Simulation summary

When the (010) orthorhombic ordered Hg$_{0.5}$Zn$_{0.5}$S surface (Pmn2$_{1}$, orthorhombic) (8.0 Å thick film) is calculated with r²SCAN+D3(BJ)+SOC (remark: doubtful: it includes the strain energy of another functional's geometry), the γ$_{surf}$ is 0.41 J/m².

When the (100) tetragonal Fe$_{2}$PtNi surface (I4/mmm, tetragonal) (3.6 Å thick film) is calculated with HSE (remark: doubtful: it includes the strain energy of another functional's geometry), the γ$_{surf}$ is 2.04 J/m².

We ran rev-vdW-DF2 on neutral interstitial Br in orthorhombic WCl$_{3}$Br (Immm, orthorhombic) (30-atom host supercell, chemical potentials taken from the elemental phases) and found that its formation energy E$_{f}$ is 1.00 eV.

We ran GGA-PBEsol on neutral Li at an interstitial site in monoclinic CdGa$_{4}$Bi$_{4}$S (Cm, monoclinic) (calculated in a cell of 30 atoms) and found that its largest displacement magnitude among host-lattice atoms is 0.092 Å.

We ran DFT-LDA on a neutral Al antisite on the Pd site in hexagonal HfPdNiAl (P$\bar{6}$m2, hexagonal) (calculated in a cell of 32 atoms) and found that its density of electronic states g(E) within roughly 0.4 eV on either side of the Fermi level is 0.519 states/eV per atom.

We ran DFT-LDA on a P-on-C substitution (site 4 of 6) in triclinic ordered Sn$_{1.5}$Si$_{2.5}$GeC$_{3}$ (P1, triclinic) (1 out of 12) (remark: doubtful: it includes the strain energy of another functional's geometry) and found that its energy of substitution is 0.41 eV.

We ran GGA-PBEsol on Ba3CrO5 (I4/mcm) and found that its maximum atom-resolved spin moment is 1.475 μ_B.

When tetragonal Nb$_{8}$In (I4/mmm, tetragonal) is calculated with PET-OMat-S (machine-learned potential), the enthalpy of formation is 0.03 eV per atom.

When a Li-on-Cu substitution in tetragonal CuAl$_{7}$ (P4/mmm, tetragonal) (1 out of 4) is calculated with HSE (remark: doubtful), the density of electronic states g(E) within roughly 0.4 eV on either side of the Fermi level is 0.291 states/eV per atom.

We ran r²SCAN+D3(BJ) on a two-dimensional crystal of monoclinic Hf$_{3}$V$_{2}$S$_{10}$ (C2/m, monoclinic) (1-layer) and found that its mean nearest-neighbor separation is 2.439 Å, its out-of-plane distance between the outermost atoms is 2.949 Å, its unit-cell parameter a is 3.502 Å and its b-axis length is 30.19 Å.

When Nb substituting for Ti (site 1 of 3) in Ti3Ta4VC4 (P3m1) (1 in 12) is calculated with GGA-PBEsol, the energy of substitution is 0.05 eV.

We ran TM on the (101) tetragonal Ru$_{2}$ZnAl$_{3}$ surface (P4/mmm, tetragonal) (11.7 Å thick film) (remark: doubtful: it includes the strain energy of another functional's geometry) and found that its γ$_{surf}$ is 2.83 J/m².

When a Ga-on-Si substitution in trigonal Mg$_{2}$SiO$_{4}$ (P$\bar{3}$m1, trigonal) (1 out of 6) is calculated with HISS, the calculated largest gap near E$_{F}$ is 6.151 eV, the calculated gap between the highest occupied and lowest unoccupied levels is 1.002 eV, the M$_{tot}$ per cell is 1 μ_B and the maximum atom-resolved spin moment is 0.309 μ_B. In experiments on undoped Mg2SiO4 (forsterite, Pnma), the band gap is 7.8 eV.

When monoclinic CaMgCu$_{4}$Si$_{2}$Se$_{6}$Te$_{2}$ (Cm, monoclinic) is calculated with GGA-PBEsol, the mean atomic volume is 23.2 Å³ per atom.

When Pb substituting for Sn in Ag2ZnSnS4 (I-4) (1 in 4) is calculated with GGA-PBEsol, the energy of substitution is 1.05 eV.

We ran HSE on a Fe-on-Ag substitution in L12 Pt$_{3}$Ag (Pm$\bar{3}$m, cubic) (1 out of 8) and found that its density of electronic states g(E) within roughly 0.4 eV on either side of the Fermi level is 0.600 states/eV per atom, its spin polarization near E$_{F}$ is -0.57 %, its M$_{tot}$ per cell is 8.823 μ_B and its maximum atom-resolved spin moment is 3.873 μ_B.

When orthorhombic ordered Rb$_{0.6}$Li$_{0.4}$I (Immm, orthorhombic) is calculated with r²SCAN+D3(BJ)-ATM, the electron effective mass m* is 0.31 mₑ.

We ran HISS on rhombohedral Sc$_{2}$SbSe (R$\bar{3}$m, rhombohedral) and found that its density of electronic states g(E) within roughly 0.4 eV on either side of the Fermi level is 0.361 states/eV per atom.

We ran GGA-PBEsol on the (100) monoclinic Sr$_{3}$Cu$_{2}$Ga$_{7}$ surface (C2/m, monoclinic) (4.6 Å thick film) and found that its γ$_{surf}$ is 0.81 J/m².

We ran r²SCAN on the (100) surface of NaBGeO4 (I-4) (7.2 Å film) and found that its electron affinity (EA) is 1.87 eV.

When the (001) tetragonal LaIr$_{4}$Ge$_{6}$ surface (I$\bar{4}$2m, tetragonal) (13.4 Å thick film) is calculated with GGA-PBEsol, the density of electronic states g(E) within roughly 0.2 eV on either side of the Fermi level is 0.462 states/eV per atom.

We ran DFT-LDA on an Ir-on-Cd substitution in wurtzite CdS (1 out of 18) (remark: doubtful: it includes the strain energy of another functional's geometry) and found that its energy of substitution is 3.87 eV.

We ran GGA-PBEsol on a neutral Mg vacancy (site 1 of 4) in trigonal ordered Ba$_{0.75}$Sr$_{0.25}$Mg$_{2}$ (P3m1, trigonal) (calculated in a cell of 36 atoms) and found that its density of electronic states g(E) within roughly 0.4 eV on either side of the Fermi level is 0.842 states/eV per atom.

When Li substituting for Ge in Ge2N2O (Cm) (1 in 12) is calculated with HSE, the energy of substitution is 5.52 eV.

We ran GGA-PBEsol on a neutral Cu antisite on the Hf site in hexagonal HfCuZn (P$\bar{6}$m2, hexagonal) (calculated in a cell of 36 atoms) and found that its density of electronic states g(E) within roughly 0.4 eV on either side of the Fermi level is 0.622 states/eV per atom.

We ran PET-MAD-S 1.6 (machine-learned potential) on Sc6Si2C (Fm-3m) and found that its mean atomic volume is 18.4 Å³ per atom.

We ran GGA-PBEsol on a Co-on-Mn substitution in a sheet of Ca$_{2}$MnI$_{6}$ (1 out of 4) and found that its M$_{tot}$ per cell is 18 μ_B and its maximum atom-resolved spin moment is 4.505 μ_B.

We ran GGA-PBEsol on a neutral Br vacancy (site 2 of 2) in NaSr2InBr6 (R3) (30-atom cell, from the pure elements) and found that its formation energy E$_{f}$ is 3.76 eV.

We ran SCAN on tetragonal ordered Mg$_{0.625}$Cd$_{0.375}$S (P$\bar{4}$, tetragonal) and found that its calculated largest gap near E$_{F}$ is 2.946 eV and its calculated gap between the highest occupied and lowest unoccupied levels is 2.946 eV.

We ran PET-OMAD-S (machine-learned potential) on an In-on-Ag substitution in tetragonal Ta$_{8}$Ag (I4/mmm, tetragonal) (1 out of 5) and found that its energy of substitution is -0.39 eV.

We ran GGA-PBEsol on the (100) surface of BaSrCdAs2 (Cmc21) (9.0 Å film) and found that its γ$_{surf}$ is 0.86 J/m².

When a Ta-on-Nb substitution in cubic BaNbO$_{3}$ (1 out of 7) is calculated with PBEsol+DMFT, the highest long-lived on-site d-electron moment in the paramagnetic (PM) phase is 0.219 μ_B and the instantaneous d-shell moment (maximum over sites) is 1.506 μ_B.